DFT results

According to evGW0@PBEsol, BaCaGeS4 [P21/m] (-3% uniaxial strain along [100], other dimensions held) has a computed energy band gap of 4.1 eV.